DFT results

1. Ru substituting on the Si site at the (211) twin interface in C11b-type WSi2, Si substitutional site, 0.7 Å off the boundary plane, 1 solute/0.85 nm²: r2SCAN meta-GGA (remark: not checked against measurements) segregation energy from a substitutional site in bulk WSi2 (negative if bound) -1.68 eV
2. aluminum substituted on an Si site at the coincidence interface of tetragonal WSi2(110) with Si-terminated 3C-polytype SiC(111), substitution at the most compressed Si site, coverage one solute per 0.71 nm², 4 and 9 surface cells matched, relative rotation 0.2°, SiC strained -1.7% and -2.5%: r2SCAN meta-GGA (remark: not checked against measurements; an idealized interface, with no sites tried inside the SiC) segregation energy from a substitutional site in bulk WSi2 (negative if bound) 0.66 eV